Compound  Symmetry  Method  Result
Sc4Ta2Sn3C3  C2/c  r2SCAN  average Sc Bader charge 1.58 e; average Ta Bader charge 1.41 e; average Sn Bader charge -0.93 e; average C Bader charge -2.12 e
In2PbBr4  C2/m, #12  r2SCAN+rVV10  average Pb Bader charge 1.19 e; average In Bader charge 0.72 e; average Br Bader charge -0.66 e
Na3LiCuTeO6  C2  r2SCAN+U  average Na Bader charge 0.87 e; average Li Bader charge 0.90 e; average Cu Bader charge 1.19 e; average Te Bader charge 3.35 e; average O Bader charge -1.34 e
AuNi2Y6  Immm, #71  r2SCAN  average Y Bader charge 1.12 e; average Ni Bader charge -1.97 e; average Au Bader charge -2.76 e
ordered Cs0.625Rb0.375F  R-3m, #166  r2SCAN  average Cs Bader charge 0.89 e; average Rb Bader charge 0.89 e; average F Bader charge -0.89 e
Y3SbO7  P-1  r2SCAN  average Y Bader charge 2.25 e; average Sb Bader charge 3.07 e; average O Bader charge -1.40 e
FeRb2GeF6  Immm, #71  r2SCAN+U  average Rb Bader charge 0.91 e; average Fe Bader charge 1.59 e; average Ge Bader charge 1.55 e; average F Bader charge -0.82 e
PtIrRuNi  P4mm, #99  r2SCAN  average Ni Bader charge 0.30 e; average Ru Bader charge 0.35 e; average Ir Bader charge -0.26 e; average Pt Bader charge -0.39 e
ordered LaGe0.25Si0.75  Pmm2, #25  r2SCAN  average La Bader charge 1.21 e; average Ge Bader charge -1.26 e; average Si Bader charge -1.19 e
AuAgLa6  I4/mmm, #139  r2SCAN  average La Bader charge 0.51 e; average Ag Bader charge -1.31 e; average Au Bader charge -1.72 e
LiKCsCl3  Cmcm, #63  r2SCAN+rVV10  average Cs Bader charge 0.87 e; average K Bader charge 0.84 e; average Li Bader charge 0.90 e; average Cl Bader charge -0.87 e
PbLiCsSe2  C2/m, #12  r2SCAN+rVV10  average Cs Bader charge 0.78 e; average Li Bader charge 0.88 e; average Pb Bader charge 0.77 e; average Se Bader charge -1.21 e